First-principles data

According to r2SCAN+rVV10, C16H11N3 (P-1, #2) has an electrons per atom (filled shells, C 2p) of 2.8, a band centre from the valence band top (filled shells, C 2p) of -5.33 eV, an electrons per atom (filled shells, H 1s) of 0.7, a band centre from the valence band top (filled shells, H 1s) of -6.50 eV, an electrons per atom (filled shells, N 2p) of 3.3 and a band centre from the valence band top (filled shells, N 2p) of -5.04 eV.
At the r²SCAN level, WMo2MnB4 (Amm2) shows an electrons per atom (filled shells, B 2p) of 2.5 and a band centre from the Fermi level (filled shells, B 2p) of -5.58 eV.
At the r²SCAN level, Y2CoPt3Si4 (P-4m2, #115) shows an electrons per atom (filled shells, Si 3p) of 2.9 and a band centre from the Fermi level (filled shells, Si 3p) of -4.20 eV.
At the r2SCAN+U level, Fe4O5F3 (P1, #1) shows an electrons per atom (filled shells, Fe 3d) of 5.6, a band centre from the valence band top (filled shells, Fe 3d) of -5.78 eV, an electrons per atom (filled shells, O 2p) of 5.1, a band centre from the valence band top (filled shells, O 2p) of -2.70 eV, an electrons per atom (filled shells, F 2p) of 5.7 and a band centre from the valence band top (filled shells, F 2p) of -4.67 eV.
At the r²SCAN level, Dion–Jacobson phase CsSr2Nb3O10 shows an electrons per atom (filled shells, Cs 5p) of 6.0, a band centre from the valence band top (filled shells, Cs 5p) of -6.32 eV, an electrons per atom (filled shells, Nb 4d) of 2.6, a band centre from the valence band top (filled shells, Nb 4d) of -3.51 eV, an electrons per atom (filled shells, O 2p) of 5.0 and a band centre from the valence band top (filled shells, O 2p) of -2.10 eV.
According to r2SCAN+rVV10, TcCl4F (P-1, #2) has an electrons per atom (filled shells, Tc 4d) of 4.9, a band centre from the Fermi level (filled shells, Tc 4d) of -3.66 eV, an electrons per atom (filled shells, Cl 3p) of 5.2, a band centre from the Fermi level (filled shells, Cl 3p) of -2.59 eV, an electrons per atom (filled shells, F 2p) of 5.6 and a band centre from the Fermi level (filled shells, F 2p) of -4.85 eV.
At the r²SCAN level, Ba2InGa4Al3 (P-4m2, #115) shows an electrons per atom (filled shells, Ga 4s) of 1.2, a band centre from the Fermi level (filled shells, Ga 4s) of -6.45 eV, an electrons per atom (filled shells, Ga 4p) of 2.4, a band centre from the Fermi level (filled shells, Ga 4p) of -2.88 eV, an electrons per atom (filled shells, Al 3p) of 2.2 and a band centre from the Fermi level (filled shells, Al 3p) of -3.29 eV.
At the r²SCAN level, La2RhIr3As4 (P-4m2) shows an electrons per atom (filled shells, Ir 5d) of 7.9, a band centre from the Fermi level (filled shells, Ir 5d) of -3.23 eV, an electrons per atom (filled shells, As 4s) of 1.5, a band centre from the Fermi level (filled shells, As 4s) of -12.16 eV, an electrons per atom (filled shells, As 4p) of 3.4 and a band centre from the Fermi level (filled shells, As 4p) of -4.65 eV.
At the r2SCAN+rVV10 level, Ba6TeS5 (C2/m, #12) shows an electrons per atom (filled shells, S 3p) of 5.5 and a band centre from the valence band top (filled shells, S 3p) of -1.01 eV.
At the r2SCAN+rVV10 level, C13H15N3O2 (P2_1/m, #11) shows an electrons per atom (filled shells, C 2p) of 2.7, a band centre from the valence band top (filled shells, C 2p) of -5.49 eV, an electrons per atom (filled shells, H 1s) of 0.7, a band centre from the valence band top (filled shells, H 1s) of -5.72 eV, an electrons per atom (filled shells, O 2p) of 4.6 and a band centre from the valence band top (filled shells, O 2p) of -4.10 eV.
At the r2SCAN+rVV10 level, C6H8BrN3O2 (P2_1/c, #14) shows an electrons per atom (filled shells, C 2p) of 2.8, a band centre from the valence band top (filled shells, C 2p) of -5.06 eV, an electrons per atom (filled shells, H 1s) of 0.7, a band centre from the valence band top (filled shells, H 1s) of -5.42 eV, an electrons per atom (filled shells, O 2p) of 4.4 and a band centre from the valence band top (filled shells, O 2p) of -3.27 eV.
According to r²SCAN, Sc4Ru2PtIn (R-3m, #166) has an electrons per atom (filled shells, In 5s) of 1.2, a band centre from the Fermi level (filled shells, In 5s) of -6.44 eV, an electrons per atom (filled shells, In 5p) of 2.6 and a band centre from the Fermi level (filled shells, In 5p) of -2.51 eV.
At the r²SCAN level, Ru2MnSn (Fm-3m) shows an electrons per atom (filled shells, Ru 4d) of 7.6, a band centre from the Fermi level (filled shells, Ru 4d) of -2.31 eV, an electrons per atom (filled shells, Mn 3d) of 5.5, a band centre from the Fermi level (filled shells, Mn 3d) of -2.81 eV, an electrons per atom (filled shells, Sn 5s) of 1.3 and a band centre from the Fermi level (filled shells, Sn 5s) of -8.58 eV.
According to r²SCAN, CsKSnF6 (P312, #149) has an electrons per atom (filled shells, Cs 5p) of 6.0, a band centre from the valence band top (filled shells, Cs 5p) of -3.81 eV, an electrons per atom (filled shells, K 3p) of 6.0, a band centre from the valence band top (filled shells, K 3p) of -8.97 eV, an electrons per atom (filled shells, Sn 5s) of 0.5 and a band centre from the valence band top (filled shells, Sn 5s) of -4.77 eV.
According to r²SCAN, skutterudite YOs4P12 has an electrons per atom (filled shells, Y 4d) of 1.9, a band centre from the Fermi level (filled shells, Y 4d) of -3.79 eV, an electrons per atom (filled shells, Os 5d) of 7.2, a band centre from the Fermi level (filled shells, Os 5d) of -2.48 eV, an electrons per atom (filled shells, P 3p) of 3.4 and a band centre from the Fermi level (filled shells, P 3p) of -3.96 eV.
According to r2SCAN+rVV10, KCaAsO4·8H2O (Amm2, #38) has an electrons per atom (filled shells, K 3p) of 6.0, a band centre from the valence band top (filled shells, K 3p) of -10.05 eV, an electrons per atom (filled shells, H 1s) of 0.4, a band centre from the valence band top (filled shells, H 1s) of -6.21 eV, an electrons per atom (filled shells, As 4s) of 0.5 and a band centre from the valence band top (filled shells, As 4s) of -7.61 eV.
According to r2SCAN+rVV10, K2LiPaS4 (P2/m, #10) has an electrons per atom (filled shells, K 3p) of 6.0, a band centre from the valence band top (filled shells, K 3p) of -12.86 eV, an electrons per atom (filled shells, Pa 6d) of 2.8, an electrons per atom (filled shells, Pa 5f) of 1.7, a band centre from the valence band top (filled shells, Pa 5f) of -0.94 eV and an electrons per atom (filled shells, S 3p) of 4.7.
At the r2SCAN+rVV10 level, AgAu2AlTe4 (I-42m) shows an electrons per atom (filled shells, Ag 4d) of 9.8, a band centre from the Fermi level (filled shells, Ag 4d) of -4.27 eV, an electrons per atom (filled shells, Au 5d) of 9.7, a band centre from the Fermi level (filled shells, Au 5d) of -4.14 eV, an electrons per atom (filled shells, Al 3p) of 1.9 and an electrons per atom (filled shells, Te 5s) of 1.8.
According to r²SCAN, CoPd2Te2 (Ibam, #72) has an electrons per atom (filled shells, Co 3d) of 8.0, a band centre from the Fermi level (filled shells, Co 3d) of -1.87 eV, an electrons per atom (filled shells, Pd 4d) of 9.3, a band centre from the Fermi level (filled shells, Pd 4d) of -3.16 eV, an electrons per atom (filled shells, Te 5s) of 1.8 and a band centre from the Fermi level (filled shells, Te 5s) of -12.51 eV.
At the r2SCAN+U level, Mn3VSb2(PO4)6 (R3, #146) shows an electrons per atom (filled shells, Sb 5p) of 1.3, a band centre from the valence band top (filled shells, Sb 5p) of -5.49 eV, an electrons per atom (filled shells, P 3p) of 1.0, a band centre from the valence band top (filled shells, P 3p) of -6.37 eV, an electrons per atom (filled shells, O 2p) of 5.0 and a band centre from the valence band top (filled shells, O 2p) of -4.26 eV.
At the r²SCAN level, La3Cu4Ge4 (Immm, #71) shows an electrons per atom (filled shells, Ge 4s) of 1.4, a band centre from the Fermi level (filled shells, Ge 4s) of -8.33 eV, an electrons per atom (filled shells, Ge 4p) of 3.2 and a band centre from the Fermi level (filled shells, Ge 4p) of -2.32 eV.
At the r²SCAN level, LaNiAsO (P4/nmm, #129) shows an electrons per atom (filled shells, As 4s) of 1.7, a band centre from the Fermi level (filled shells, As 4s) of -11.71 eV, an electrons per atom (filled shells, As 4p) of 3.8, a band centre from the Fermi level (filled shells, As 4p) of -3.82 eV, an electrons per atom (filled shells, O 2p) of 4.7 and a band centre from the Fermi level (filled shells, O 2p) of -4.06 eV.
According to r²SCAN, PdHg4 (Im-3m, #229) has an electrons per atom (filled shells, Pd 4d) of 9.5, a band centre from the Fermi level (filled shells, Pd 4d) of -3.06 eV, an electrons per atom (filled shells, Hg 5d) of 10 and a band centre from the Fermi level (filled shells, Hg 5d) of -7.36 eV.
According to r²SCAN, Pr5Ni6In11 (Cmmm, #65) has an electrons per atom (filled shells, Pr 5d) of 2.3, a band centre from the Fermi level (filled shells, Pr 5d) of -2.35 eV, an electrons per atom (filled shells, Ni 3d) of 8.9, a band centre from the Fermi level (filled shells, Ni 3d) of -1.80 eV, an electrons per atom (filled shells, In 5s) of 1.1 and a band centre from the Fermi level (filled shells, In 5s) of -5.98 eV.
According to r²SCAN, Mg2PdIn5 (Cmcm, #63) has an electrons per atom (filled shells, Pd 4d) of 9.5, a band centre from the Fermi level (filled shells, Pd 4d) of -3.55 eV, an electrons per atom (filled shells, In 5s) of 1.3, a band centre from the Fermi level (filled shells, In 5s) of -5.20 eV, an electrons per atom (filled shells, In 5p) of 2.2 and a band centre from the Fermi level (filled shells, In 5p) of -3.32 eV.
According to r2SCAN+U, manganese chromate (MnCrO4) (P2_1/c, #14) has an electrons per atom (filled shells, Mn 3d) of 5.1, a band centre from the valence band top (filled shells, Mn 3d) of -2.44 eV, an electrons per atom (filled shells, Cr 3d) of 3.9, a band centre from the valence band top (filled shells, Cr 3d) of -4.77 eV, an electrons per atom (filled shells, O 2p) of 4.8 and a band centre from the valence band top (filled shells, O 2p) of -3.55 eV.
At the r2SCAN+rVV10 level, Rb3GaSe3 (C2/m, #12) shows an electrons per atom (filled shells, Rb 4p) of 6.0, a band centre from the valence band top (filled shells, Rb 4p) of -10.48 eV, an electrons per atom (filled shells, Ga 4s) of 1.0, a band centre from the valence band top (filled shells, Ga 4s) of -6.39 eV, an electrons per atom (filled shells, Ga 4p) of 1.8 and an electrons per atom (filled shells, Se 4p) of 5.0.
According to r²SCAN, LaAl12O19 (P6_3mc, #186) has an electrons per atom (filled shells, La 5d) of 1.1, a band centre from the Fermi level (filled shells, La 5d) of -7.29 eV, an electrons per atom (filled shells, La 4f) of 0.4, a band centre from the Fermi level (filled shells, La 4f) of -1.91 eV, an electrons per atom (filled shells, Al 3p) of 0.6 and a band centre from the Fermi level (filled shells, Al 3p) of -9.97 eV.
At the r2SCAN+rVV10 level, NaTlGa2Cl8 (R-3, #148) shows an electrons per atom (filled shells, Cl 3p) of 5.4 and a band centre from the valence band top (filled shells, Cl 3p) of -1.19 eV.
At the r²SCAN level, Zr6Co16Ge7 (Fm-3m) shows an electrons per atom (filled shells, Ge 4p) of 3.2 and a band centre from the Fermi level (filled shells, Ge 4p) of -4.29 eV.
At the r²SCAN level, Ca6MgAg (I4/mmm, #139) shows an electrons per atom (filled shells, Ag 4d) of 9.9 and a band centre from the Fermi level (filled shells, Ag 4d) of -4.68 eV.
According to r2SCAN+rVV10, C9H9N3O4 (P-1, #2) has an electrons per atom (filled shells, C 2p) of 2.5, a band centre from the valence band top (filled shells, C 2p) of -4.50 eV, an electrons per atom (filled shells, H 1s) of 0.7, a band centre from the valence band top (filled shells, H 1s) of -4.52 eV, an electrons per atom (filled shells, O 2p) of 4.4 and a band centre from the valence band top (filled shells, O 2p) of -2.97 eV.